Relaxed structures from a DFT study of Mo((CH3)3CN)2(N(CH3)2)2 adsorbed on Si-terminated Mo3Si(110)

They can include metastable forms and reference structures, such as a clean host or a free molecule. Learned potentials proposed many of the starting structures, and made any amorphous part.

A slab (C12H30Mo73N4Si36), relaxed in rev-vdW-DF2 with the first 48 atoms held:
155
Lattice="14.6733 0 0 -4.8911 13.8341 0 0 0 27.5" pbc="T T F"
Si 7.337 0 6
Si 3.261 1.153 6
Si -0.815 2.306 6
Si 9.782 3.459 6
Si 5.706 4.611 6
Si 1.63 5.764 6
Si -2.446 6.917 6
Si 8.152 8.07 6
Si 4.076 9.223 6
Si 0 10.376 6
Si -4.076 11.528 6
Si 6.522 12.681 6
Mo 0.815 0.288 6.865
Mo 9.782 0.865 6.865
Mo 7.337 2.594 6.865
Mo 1.63 3.17 6.865
Mo -0.815 4.9 6.865
Mo 8.152 5.476 6.865
Mo 5.706 7.205 6.865
Mo 0 7.782 6.865
Mo -2.446 9.511 6.865
Mo 6.521 10.087 6.865
Mo 4.076 11.817 6.865
Mo -1.63 12.393 6.865
Mo 5.299 0.576 7.729
Mo 12.635 0.576 7.729
Mo 4.484 2.882 7.729
Mo 11.82 2.882 7.729
Mo 3.668 5.188 7.729
Mo 11.005 5.188 7.729
Mo 2.853 7.493 7.729
Mo 10.19 7.493 7.729
Mo 2.038 9.799 7.729
Mo 9.375 9.799 7.729
Mo 1.223 12.105 7.729
Mo 8.559 12.105 7.729
Mo 8.152 0.288 8.594
Mo 2.446 0.865 8.594
Mo 0 2.594 8.594
Mo 8.967 3.17 8.594
Mo 6.522 4.9 8.594
Mo 0.815 5.476 8.594
Mo -1.63 7.205 8.594
Mo 7.337 7.782 8.594
Mo 4.891 9.511 8.594
Mo -0.815 10.087 8.594
Mo -3.261 11.817 8.594
Mo 5.706 12.393 8.594
Si 0.019 0.005 9.433
Si 10.583 1.148 9.43
Si 6.542 2.295 9.441
Si 2.436 3.443 9.44
Si -1.617 4.617 9.429
Si 8.952 5.758 9.435
Si 4.909 6.918 9.436
Si 0.8 8.068 9.438
Si -3.249 9.228 9.43
Si 7.326 10.372 9.43
Si 3.279 11.553 9.435
Si -0.807 12.688 9.461
Mo 4.166 1.426 10.331
Mo 12.943 1.983 10.322
Mo 10.694 3.781 10.313
Mo 4.805 4.266 10.292
Mo 2.546 6.077 10.307
Mo 11.313 6.595 10.318
Mo 9.066 8.394 10.318
Mo 3.169 8.901 10.304
Mo 0.899 10.735 10.295
Mo 9.69 11.208 10.314
Mo 7.44 13.011 10.313
Mo 1.544 13.531 10.399
Mo 1.206 1.731 11.139
Mo -1.237 8.635 11.143
Mo 4.507 13.263 11.149
Mo 8.574 1.728 11.162
Mo 0.399 4.037 11.151
Mo 7.738 4.028 11.164
Mo -0.415 6.336 11.155
Mo 6.933 6.34 11.156
Mo 6.125 8.648 11.155
Mo -2.04 10.949 11.161
Mo 5.314 10.951 11.151
Mo -2.849 13.259 11.178
Mo 2.555 11.275 12.043
Mo 11.342 1.417 12.113
Mo 3.149 3.751 12.084
Mo 12.298 4.351 12.108
Mo 9.709 6.031 12.111
Mo 4.174 6.658 12.084
Mo 1.574 8.338 12.094
Mo 10.67 8.962 12.111
Mo 8.084 10.634 12.109
Mo 9.044 13.578 12.109
Mo 5.794 1.997 12.174
Mo -0.206 12.838 12.367
Si 0.092 10.339 12.63
Si 3.266 1.193 12.735
Si 13.779 2.286 12.689
Si 9.859 3.505 12.673
Si 5.62 4.571 12.662
Si 1.703 5.824 12.67
Si 12.147 6.891 12.691
Si 8.232 8.096 12.691
Si 4.005 9.198 12.673
Si 10.517 11.497 12.684
Si 6.626 12.702 12.67
Si 7.44 0.025 12.858
H 1.742 3.204 14.325
H 3.548 3.57 14.312
H 10.005 1.02 14.408
H 4.557 12.335 14.406
N -0.224 12.929 14.393
Mo 5.48 0.867 14.52
N 3.035 1.51 14.528
H -1.564 10.471 14.544
N 7.385 0.232 14.611
H 0.982 0.995 14.735
C 2.734 2.932 14.739
H 7.269 3.222 14.891
H -2.757 13.487 14.948
H 0.889 10.279 15.035
C 1.97 0.715 15.152
C 9.544 1.132 15.405
H -2.544 11.643 15.445
H 9.117 2.141 15.467
C -1.596 11.086 15.455
H 1.778 11.737 15.506
C 4.27 12.511 15.453
C 8.473 0.046 15.613
C -0.372 12.004 15.571
H 6.166 4.351 15.72
C 0.888 11.138 15.721
H 2.719 3.189 15.812
C 6.645 3.354 15.784
H 3.628 11.679 15.773
N 5.641 2.305 15.887
H 5.184 12.481 16.066
H 1.939 0.891 16.241
H 10.34 1.037 16.16
H -1.613 10.405 16.321
H 7.301 3.358 16.678
H 0.957 10.745 16.747
H -1.442 13.435 16.842
C -0.527 12.834 16.859
C 7.939 0.156 17.047
H 0.334 13.498 17.017
H 4.031 1.747 17.134
C 4.88 2.44 17.112
H 7.439 1.117 17.216
H 4.497 3.473 17.227
H 2.343 13.178 17.27
H -0.586 12.156 17.723
H 8.778 0.072 17.754
H 5.513 2.232 17.998
